{"compound": "rhombohedral Bi11Te10Se4Cl6", "space_group": "R-3m", "method": "r²SCAN+rVV10", "compression modulus [GPa]": 25}
{"compound": "orthorhombic potassium lanthanum hafnium sulfide (KLaHf2S6)", "space_group": "Pmc21", "method": "r²SCAN+rVV10", "compression modulus [GPa]": 78}
{"compound": "orthorhombic Rb3Y4Cu6O4I13", "space_group": "Pmma", "method": "DFT (r2SCAN)", "compression modulus [GPa]": 16}
{"compound": "FeGe16Si6O44(PO4)", "space_group": "P1", "method": "DFT (r2SCAN)", "compression modulus [GPa]": 41}
{"compound": "monoclinic nickel iridium telluride (Ni40IrTe32)", "space_group": "Pm", "method": "DFT (r2SCAN)", "compression modulus [GPa]": 53}
{"compound": "cubic ordered Mg0.75Zn0.25O", "space_group": "Pm-3m", "method": "r²SCAN+rVV10", "compression modulus [GPa]": 177}
{"compound": "triclinic Sr8Ca8Y7Ru8O45(BO3)", "space_group": "P1", "method": "DFT (r2SCAN)", "compression modulus [GPa]": 136}
{"compound": "rhombohedral nickel gallium antimonide (NiGaSb)", "space_group": "R-3m", "method": "DFT (r2SCAN)", "compression modulus [GPa]": 101}
{"compound": "monoclinic ordered La3AsTe1.5Se0.5", "space_group": "C2/m", "method": "r²SCAN+rVV10", "compression modulus [GPa]": 66}
{"compound": "tetragonal rubidium potassium magnesium fluoride (Rb2KMg2F7)", "space_group": "I4/mmm", "method": "r²SCAN+rVV10", "compression modulus [GPa]": 60}
{"compound": "LiAlSnSiN4", "space_group": "P21/c", "method": "DFT (r2SCAN)", "compression modulus [GPa]": 159}
{"compound": "LiPdCuSn", "space_group": "F-43m", "method": "r²SCAN+rVV10", "compression modulus [GPa]": 109}
{"compound": "tetragonal calcium thorium telluride (CaThTe2)", "space_group": "P4/mmm", "method": "r²SCAN+rVV10", "compression modulus [GPa]": 65}
{"compound": "orthorhombic potassium cobalt oxide (KCo2O4)", "space_group": "Pmmn", "method": "r²SCAN+U", "compression modulus [GPa]": 96}
{"compound": "rhombohedral bismuth nickelate (BiNiO3)", "space_group": "R3", "method": "r²SCAN+U", "compression modulus [GPa]": 137}
{"compound": "tetragonal CuNi4Co4Ga3O16", "space_group": "P-4m2", "method": "DFT (r2SCAN)", "compression modulus [GPa]": 221}
{"compound": "hexagonal quicklime (CaO)", "space_group": "P63/mmc", "method": "DFT (r2SCAN)", "compression modulus [GPa]": 94, "experiment": "CaO (Fm-3m): bulk modulus = 112 GPa (300 K, adiabatic)"}
{"compound": "tetragonal barium bismuth scandium oxide (Ba5BiSc2O7)", "space_group": "P4/mmm", "method": "DFT (r2SCAN)", "compression modulus [GPa]": 74}
{"compound": "triclinic BaMnP2O7", "space_group": "P-1", "method": "r²SCAN+U", "compression modulus [GPa]": 60}
{"compound": "PtTh2N2", "space_group": "P-3m1", "method": "DFT (r2SCAN)", "compression modulus [GPa]": 128}
{"compound": "cubic cobalt ruthenium aluminum silicide (CoRuAlSi)", "space_group": "F-43m", "method": "DFT (r2SCAN)", "compression modulus [GPa]": 233}
{"compound": "ScCu3Al2", "space_group": "Cmmm", "method": "DFT (r2SCAN)", "compression modulus [GPa]": 121}
{"compound": "cubic silver fluoride (Ag3F2)", "space_group": "Im-3m", "method": "r²SCAN+rVV10", "compression modulus [GPa]": 70}
{"compound": "tetragonal samarium lutetium gold antimonide (Sm2LuAu3Sb4)", "space_group": "I-42d", "method": "DFT (r2SCAN)", "compression modulus [GPa]": 86}
{"compound": "rhombohedral potassium indium oxide (KInO2)", "space_group": "R-3m", "method": "DFT (r2SCAN)", "compression modulus [GPa]": 101}
{"compound": "Li2Ti4Cu3", "space_group": "I4/mmm", "method": "r²SCAN+rVV10", "compression modulus [GPa]": 54}
{"compound": "Mg3Te2Se", "space_group": "Cc", "method": "r²SCAN+rVV10", "compression modulus [GPa]": 42}
{"compound": "orthorhombic iridium palladium antimonide (IrPd2Sb3)", "space_group": "Pnma", "method": "DFT (r2SCAN)", "compression modulus [GPa]": 131}
{"compound": "trigonal zirconium gold carbide (Zr2Au2C)", "space_group": "P-3m1", "method": "DFT (r2SCAN)", "compression modulus [GPa]": 141}
{"compound": "tetragonal nickel aluminum phosphide (Ni5AlP)", "space_group": "P4/mmm", "method": "DFT (r2SCAN)", "compression modulus [GPa]": 206}
{"compound": "rhombohedral chromium cobalt arsenide (CrCo7As24)", "space_group": "R-3", "method": "DFT (r2SCAN)", "compression modulus [GPa]": 118}
{"compound": "CsHf11Bi3", "space_group": "C2/m", "method": "r²SCAN+rVV10", "compression modulus [GPa]": 50}